Simulation summary

formula & symmetry & system & theory & remark & result \\
\hline
hexagonal Au7Cu2 & P-62m, no. 189 & point defect Zn_{Au} (12-fold site), substitution level 1/21 & r2SCAN meta-GGA & doubtful & density of states N(E) averaged over approximately E_F ± 0.4 eV 0.287 states/eV per atom \\
rock-salt InP & Fm-3m & - & HSE06 hybrid DFT & - & density of states N(E) averaged over approximately E_F ± 0.4 eV 0.395 states/eV per atom \\
Y5Co2Pt & Fmmm & Fe substituting for Co, 1 in 8 & HSE06 hybrid DFT & - & density of states N(E) averaged over approximately E_F ± 0.4 eV 0.644 states/eV per atom \\
tetragonal Mg2ScPd3 & P4/mmm, no. 123 & - & DFT (PBEsol) & - & density of states N(E) averaged over approximately E_F ± 0.4 eV 0.438 states/eV per atom \\
YFePd6 & P4/mmm & - & r2SCAN meta-GGA & - & density of states N(E) averaged over approximately E_F ± 0.4 eV 0.621 states/eV per atom; spin polarization near the Fermi level -18.34 %; max. atomic spin moment m_s 3.639 Bohr magnetons \\
ordered Hf0.5Zr0.5S1.25Te0.75 & - & point defect As_{S} (site 3 of 5) in a sheet, substitution level 1/15 & r2SCAN meta-GGA & - & density of states N(E) averaged over approximately E_F ± 0.4 eV 0.121 states/eV per atom \\
orthorhombic As & Imma, no. 74 & - & rev-vdW-DF2 & - & density of states N(E) averaged over approximately E_F ± 0.4 eV 0.117 states/eV per atom \\
orthorhombic Ba5Ca & Amm2, no. 38 & point defect Ca_{Ba} (q = 0) (site 1 of 5), supercell of 36 atoms & r2SCAN+SOC & - & density of states N(E) averaged over approximately E_F ± 0.4 eV 1.624 states/eV per atom \\
rhombohedral ordered HfTa0.5Nb0.5C2 & R-3m, no. 166 & point defect C_{i} (q = 0), supercell of 32 atoms & r2SCAN meta-GGA & - & density of states N(E) averaged over approximately E_F ± 0.4 eV 0.254 states/eV per atom \\
CuInGa4O8 & F-43m & neutral Ga vacancy, 28-atom cell & mBEEF & - & density of states N(E) averaged over approximately E_F ± 0.4 eV 0.142 states/eV per atom; spin polarization near the Fermi level -82.90 %; net spin magnetisation per cell 3 Bohr magnetons; max. atomic spin moment m_s 0.803 Bohr magnetons \\
Ta3V7Ge6 & P-62m & - & r2SCAN meta-GGA & - & density of states N(E) averaged over approximately E_F ± 0.4 eV 0.622 states/eV per atom \\
triclinic La6Bi2AsTe3 & P-1, no. 2 & point defect Pb_{Bi}, substitution level 1/6 & rev-vdW-DF2 & - & density of states N(E) averaged over approximately E_F ± 0.4 eV 0.392 states/eV per atom \\
orthorhombic Ti3VC3 & Cmcm, no. 63 & - & MS0 & - & density of states N(E) averaged over approximately E_F ± 0.4 eV 0.418 states/eV per atom \\
tetragonal TiTaNb2Co8 & P-4m2, no. 115 & point defect Nb_{Co} (q = 0) (site 2 of 2), supercell of 24 atoms & r2SCAN+rVV10 & doubtful & density of states N(E) averaged over approximately E_F ± 0.4 eV 1.100 states/eV per atom; spin polarization near the Fermi level -4.48 %; net spin magnetisation per cell 20.93 Bohr magnetons; max. atomic spin moment m_s 1.600 Bohr magnetons \\
tetragonal MgAu6Ge & P4/mmm, no. 123 & - & r2SCAN meta-GGA & - & density of states N(E) averaged over approximately E_F ± 0.4 eV 0.338 states/eV per atom \\
tetragonal Ta2Nb2Mn & I4/mmm, no. 139 & - & mBEEF & - & density of states N(E) averaged over approximately E_F ± 0.4 eV 0.831 states/eV per atom \\
monoclinic SrBiAs & C2/c, no. 15 & point defect Ba_{Sr}, substitution level 1/10 & HSE06 hybrid DFT & doubtful & density of states N(E) averaged over approximately E_F ± 0.4 eV 0.267 states/eV per atom \\
ScTiNi4Al2 & P4/mmm & - & HSE06 hybrid DFT & - & density of states N(E) averaged over approximately E_F ± 0.4 eV 0.446 states/eV per atom \\
monoclinic Hf4Zr3C7 & Cm, no. 8 & point defect N_{C} (site 4 of 7), substitution level 1/21 & DFT (PBEsol) & - & density of states N(E) averaged over approximately E_F ± 0.4 eV 0.154 states/eV per atom \\
cubic CaYRhPd & F-43m, no. 216 & point defect Va_{Pd} (q = 0), supercell of 32 atoms & r2SCAN+D3(BJ) & - & density of states N(E) averaged over approximately E_F ± 0.4 eV 0.431 states/eV per atom \\
orthorhombic Ca5InGa2 & Fmmm, no. 69 & point defect In_{Ca} (q = 0) (14-fold site), supercell of 32 atoms & BEEF-vdW & - & density of states N(E) averaged over approximately E_F ± 0.4 eV 0.771 states/eV per atom \\
tetragonal Hf2CrIn & P4/mmm, no. 123 & point defect Cd_{In}, substitution level 1/8 & OFR2 & - & density of states N(E) averaged over approximately E_F ± 0.4 eV 0.735 states/eV per atom \\
tetragonal Ca2Mg3La & P4/mmm, no. 123 & - & DFT (PBEsol) & - & density of states N(E) averaged over approximately E_F ± 0.4 eV 0.945 states/eV per atom \\
tetragonal La2AsSe & P4/mmm, no. 123 & point defect Se_{i} (q = 0), supercell of 32 atoms & HSE06 hybrid DFT & - & density of states N(E) averaged over approximately E_F ± 0.4 eV 0.279 states/eV per atom \\
hexagonal LaNi4Ga6 & P-6m2, no. 187 & - & OFR2 & - & density of states N(E) averaged over approximately E_F ± 0.4 eV 0.420 states/eV per atom \\
monoclinic NbMoW5 & Cm, no. 8 & - & v2-sregTM & - & density of states N(E) averaged over approximately E_F ± 0.4 eV 0.425 states/eV per atom \\
tetragonal PdAl5 & I4/mcm, no. 140 & point defect Ni_{Pd}, substitution level 1/8 & HISS & - & density of states N(E) averaged over approximately E_F ± 0.4 eV 0.206 states/eV per atom \\
Y2Sn3Sb & I41/amd & - & OFR2 & - & density of states N(E) averaged over approximately E_F ± 0.4 eV 0.371 states/eV per atom \\
Nb5Si3 & P63/mcm & W substituting for Si, 5.56% W & HISS & - & density of states N(E) averaged over approximately E_F ± 0.4 eV 0.386 states/eV per atom \\
Sc3Cu2Al & P4/mmm & neutral Al-on-Cu antisite, 24-atom cell & DFT (PBEsol) & - & density of states N(E) averaged over approximately E_F ± 0.4 eV 0.739 states/eV per atom \\
δ′-Ti2N & I41/amd, no. 141 & point defect Ag_{Ti}, substitution level 1/20 & HISS & - & density of states N(E) averaged over approximately E_F ± 0.4 eV 0.309 states/eV per atom \\
MnAsSe4 & - & point defect Ti_{Mn} in a sheet, with 16.7% titanium & DFT (PBEsol) & - & density of states N(E) averaged over approximately E_F ± 0.4 eV 0.349 states/eV per atom; spin polarization near the Fermi level 2.91 %; net spin magnetisation per cell 11.03 Bohr magnetons; max. atomic spin moment m_s 2.578 Bohr magnetons \\